Computed values

DFT (PBE) gives a neutral copper interstitial in rock-salt yttrium nitride (32 atoms per supercell) a maximum host-atom displacement of 0.292 angstrom.

DFT (PBE) gives a neutral nitrogen interstitial in marcasite-type ruthenium diantimonide (Pnnm, #58) (24 atoms per supercell) a maximum host-atom displacement of 0.276 angstrom.

r2SCAN meta-GGA predicts that a neutral lithium interstitial in K<sub>6</sub>MgO<sub>4</sub> (P6<sub>3</sub>mc, #186) (44 atoms per supercell) has a maximum host-atom displacement of 1.301 angstrom.

DFT (PBEsol) predicts that a neutral P interstitial in BeSiP2 (R3m) (52-atom cell) has a maximum host-atom displacement of 0.187 angstrom.